* trigonal NiPtFe (P3m1, no. 156): GGA-PBEsol lattice constant a 2.641 Å, lattice constant c 6.249 Å, density 13.62 g/cm³, mean distance to the nearest neighbour 2.511 Å, shortest distance between two atoms 2.447 Å
* S phase (Al2CuMg), (001) slab, film 7.0 angstroms in thickness: GGA-PBE (remark: doubtful: it includes the strain energy of another functional's geometry) surface energy 1.37 J/m²
* hexagonal AuScGe (P63mc, no. 186), neutral Sc vacancy, cell size N_atoms = 36: GGA-PBEsol density of states within about 0.4 eV of the Fermi level 0.256 states/eV per atom
* rhombohedral NiO8ICl (R3, no. 146), 2D sheet, 1-layer slab: r²SCAN (remark: doubtful: it includes the strain energy of another functional's geometry) formation energy -0.18 eV per atom
* shandite-type Ni3Pb2Se2 (R-3m): GGA-PBEsol (remark: doubtful) density of states within about 0.4 eV of the Fermi level 0.499 states/eV per atom
* BiSbSTe2 (R3m): PBE+D3(BJ) formation energy -0.21 eV per atom
* rhombohedral Ge2SiN4 (R3m, no. 160), neutral Si vacancy (4-fold site), cell size N_atoms = 28: HSEsol calculated widest gap near the Fermi level 2.146 eV, calculated gap between filled and empty levels 0.000 eV
* rhombohedral VS2O8 (R3, no. 146), neutral O vacancy (site 3 of 8), cell size N_atoms = 33: HSE06 (remark: doubtful) calculated widest gap near the Fermi level 2.500 eV
* Li2TaNbO6 (R3): HSE06@PBE calculated band gap 5.46 eV
* phosphorus, substitutional Sb atom in a sheet, doped with 5.56% antimony: r²SCAN (remark: doubtful) ionization energy 6.32 eV
* orthorhombic In2HfN3 (Immm, no. 71): GGA-PBEsol density of states within about 0.4 eV of the Fermi level 0.323 states/eV per atom, Drude plasma energy (mean over directions) 3.637 eV, resistivity times mean free path, ρλ (mean over directions) 18.24 10⁻¹⁶ Ω m²
* MgAl2 (Cmcm), neutral Al vacancy (next to 8 Al and 4 Mg), 36-atom cell: r²SCAN density of states within about 0.4 eV of the Fermi level 0.418 states/eV per atom
* Ge3Si2C (P3m1), neutral C-on-Si antisite (site 1 of 2), 24-atom cell: LDA density of states within about 0.4 eV of the Fermi level 0.130 states/eV per atom
* orthorhombic VTa2C3 (Immm, no. 71): SevenNet-0 (machine-learned potential) volume 10.6 Å³ per atom
* tetragonal Mo3Nb2 (I4/mmm, no. 139), (110) slab, film 4.5 angstroms in thickness: GGA-PBEsol density of states within about 0.2 eV of the Fermi level 1.217 states/eV per atom
* MnPSe3 (R-3), sheet, 2 layers: LDA (remark: not the ground state) density of states within about 0.2 eV of the Fermi level 0.444 states/eV per atom, spin polarisation near the Fermi level 59.71 %, largest spin moment on one atom 3.851 μB
* monoclinic Cd5Se4Te (Cm, no. 8), neutral Se vacancy (site 4 of 4), 30-atom supercell, referenced to the pure elements: MACE-MPA-0 (machine-learned potential) formation energy 2.63 eV
* tetragonal HgCdTe2 (P-4m2, no. 115): GGA-PBE energy of mixing from CdTe and HgTe in the F-43m structure 4.477 meV/atom
* rhombohedral Al5P3N2 (R3m, no. 160), (11-20) slab, film 5.4 angstroms in thickness: GGA-PBEsol ionization energy 5.18 eV
* orthorhombic Ni3Pd (Pmmm, no. 47): MEAM (force field) bulk modulus 187 GPa
* monoclinic GaInO3 (C2/m, no. 12), (100) slab, film 12.7 angstroms in thickness: GGA-PBEsol electron affinity 4.93 eV
* NbSSe, Br substitutional on Se in a sheet, doped with 25% bromine: GGA-PBEsol height between the outermost atoms 3.264 Å, mean distance from the doped site to its 3 nearest neighbours 2.673 Å, change in area per atom -0.162 %
* Sn3SeTe2 (C2/m), (010) surface, 6.6 Å film: LDA work function 4.43 eV
* Fe (Fm-3m), (001) surface, 13.6 Å film: GGA-PBEsol (remark: doubtful) mean distance to the nearest neighbour 2.358 Å, distance between the film's outermost nuclei 11.82 Å, shortest distance between two atoms 2.338 Å